r²SCAN+rVV10 gives Ti<sub>2</sub>N<sub>2</sub>BrF (P-1) a volume of 16.6 Å³/atom.